compound	system	method	remark	result
gas-phase protolysis Nb(N(CH3)2)5 + CH3CH(CH3)OH → Nb(CH3CH(CH3)O)(N(CH3)2)4 + HN(CH3)2	-	PW6B95-D3(BJ)//ωB97X-D3(BJ)	the same calculation in ωB97M-V missed its lab check on transition metals' reaction enthalpies	enthalpy of reaction at 298 K -56.8 kJ/mol
the gas-phase ligand exchange MoI4 + SiH3N(CH3)2 → Mo(N(CH3)2)I3 + SiH3I	-	ωB97M-V//ωB97X-D3(BJ)	not checked against measurements	enthalpy of reaction at 298 K -18.5 kJ/mol; Gibbs free energy of reaction at 100 °C and 1 bar -21.8 kJ/mol; Gibbs free energy of reaction at 200 °C and 1 bar -22.7 kJ/mol; Gibbs free energy of reaction at 300 °C and 1 bar -23.8 kJ/mol; Gibbs free energy of reaction at 400 °C and 1 bar -24.8 kJ/mol
bimolecular gas-phase abstraction step CH3 + SiH(CH3)3 → CH4 + Si(CH3)3	-	r2SCAN-D4//ωB97X-D3(BJ)	-	enthalpy of reaction at 298 K -42.8 kJ/mol
gas-phase ligand exchange Cu(acac)2 + Si2H6 → CuH(acac) + CH3C(O)CHC(CH3)OSiH2SiH3	acac: acetylacetonate	PW6B95-D3(BJ)//ωB97X-D3(BJ)	not checked against measurements	enthalpy of reaction at 298 K 115.6 kJ/mol